Q: What does r2SCAN+rVV10 give for polar o-ZrO2 with 12.5% of the cations replaced by Sb and 3.12% of the O sites left vacant as compensation (at zero stress, single quasirandom Zr28Sb4O62 supercell without domain walls, tensor axes: 1 long axis, 3 along P (P = 0 in fluorite)) (remark: not checked against measurements)?
A: The piezoelectric coefficient e31 is -2.13 C/m2, the piezoelectric coefficient e32 is -2.10 C/m2, the piezoelectric coefficient e15 is -0.77 C/m2 and the piezoelectric coefficient e24 is 0.83 C/m2.